At the WC level, the Ti-Pt-Ga compound TiPtGa (P6$_3$/mmc) shows a N(E) within ~0.2 eV of E$_F$ of 0.614 states/eV per atom.

According to HSE06, barium palladium phosphide (BaPdP$_2$) (Cmcm) has a N(E) within ~0.2 eV of E$_F$ of 0.273 states/eV per atom.

According to PBEsol, MnGaSbS (R3m) (remark: not the ground state) has a N(E) within ~0.2 eV of E$_F$ of 0.221 states/eV per atom, a Fermi-surface average of v$_F$ of 2.692 10⁵ m/s, a spin polarisation near the Fermi level of -49.96 % and a maximum spin magnetic moment on a single atom of 4.135 μ_B.

At the MS2 level, zirconium silver sulfide (ZrAg$_3$S$_4$) (P$\bar{4}$3m) shows a N(E) within ~0.2 eV of E$_F$ of 0.858 states/eV per atom.